Computed values

Formula; Space group; Theory; Remark; Result
CaGeTe2; #1; DFT-HSE06; -; calculated band gap 1.28 eV
Sc5GaN6; Pmmm; DFT-HSE06; doubtful: it includes the strain energy of another functional's geometry; energy of formation -1.76 eV per atom